First-principles data

formula & space group & theory & remark & magnetic moment per atom [μB/atom] \\
\hline
MgTcB4 & Cmmm & r2SCAN meta-GGA & - & 0.00 \\
VO$_{2}$F & P2$_{1}$/c, monoclinic & r2SCAN meta-GGA & - & 0.00 \\
CaAg4MgO4 & P63/mmc & r2SCAN meta-GGA & - & 0.00 \\
Mg2BeSiBPN6 & P1 & r2SCAN meta-GGA & - & 0.00 \\
Sr2ZnGeS5 & Pbca & r²SCAN+rVV10 & - & 0.00 \\
BiNbSb$_{2}$Te$_{6}$ & P1, triclinic & r²SCAN+rVV10 & the magnetic order is undecided & 0.06 \\
PmP$_{2}$O$_{6}$Br & I4/mmm, tetragonal & r²SCAN+rVV10 & 4f moments left out & 0.00 \\
Ca$_{9}$Sn$_{3}$O & P$\bar{3}$m1, trigonal & r2SCAN meta-GGA & - & 0.00 \\
Mo$_{3}$Al$_{4}$B$_{2}$ & P2/c, monoclinic & r2SCAN meta-GGA & the magnetic order is undecided & 0.01 \\
Ni$_{4}$CoGeO$_{8}$ & F$\bar{4}$3m, cubic & HSE06 hybrid DFT & - & 0.21 \\
Sc4BN5 & C2 & r2SCAN meta-GGA & - & 0.00 \\
Mg$_{3}$ZrO$_{5}$ & Pc, monoclinic & r2SCAN meta-GGA & - & 0.00 \\
ScGa$_{2}$ & P6/mmm, hexagonal & r²SCAN+rVV10 & - & 0.00 \\
Fe$_{21}$Ti$_{9}$O$_{40}$ & P1, triclinic & r²SCAN+U & - & 0.09 \\
TiVO$_{4}$ & Amm2, orthorhombic & r²SCAN+U & the magnetic order is undecided & 0.17 \\
LaGa$_{2}$P$_{3}$ & Pc, monoclinic & r²SCAN+rVV10 & - & 0.00 \\
BiSe$_{3}$ & P$\bar{3}$1m, trigonal & r²SCAN+D4 & - & 0.00 \\
Zn$_{3}$Be$_{2}$O$_{5}$ & Pna2$_{1}$, orthorhombic & r²SCAN+rVV10 & - & 0.00 \\
Fe$_{18}$Al$_{20}$Si & P2/m, monoclinic & r2SCAN meta-GGA & - & 0.00 \\
Ga$_{2}$TeF$_{4}$ & P2$_{1}$/m, monoclinic & r²SCAN+rVV10 & - & 0.00 \\
Ba3RuP3 & Pnma & r2SCAN meta-GGA & - & 0.00 \\
MgCo$_{4}$Ni$_{8}$Zn$_{3}$ & Pm$\bar{3}$m, cubic & r2SCAN meta-GGA & the magnetic order is undecided & 0.00 \\
YNi$_{2}$C$_{2}$ & Pm, monoclinic & r2SCAN meta-GGA & - & 0.00 \\
AgGa$_{2}$ZrO$_{6}$ & Pc, monoclinic & r2SCAN meta-GGA & - & 0.00 \\
Fe$_{3}$TcO$_{6}$ & R32, rhombohedral & r²SCAN+U & - & 0.00 \\
Sr$_{3}$LaFe$_{4}$Zn$_{4}$As$_{8}$ & P4mm, tetragonal & r2SCAN meta-GGA & - & 0.00 \\
CaMgCu$_{2}$As$_{2}$ & R$\bar{3}$m, rhombohedral & r2SCAN meta-GGA & - & 0.00 \\
BiCu$_{3}$SnS$_{4}$ & Pm, monoclinic & r²SCAN+rVV10 & - & 0.00 \\
NiMnS$_{2}$ & R$\bar{3}$m, rhombohedral & r²SCAN+rVV10 & - & 0.75 \\
AgCrS$_{2}$ & P6$_{3}$mc, hexagonal & r2SCAN meta-GGA & - & 0.00 \\
GdIrO3 & Pnma & r2SCAN meta-GGA & - & 0.00 \\
Zn$_{2}$ScNbN$_{4}$ & Pm, monoclinic & r2SCAN meta-GGA & - & 0.00 \\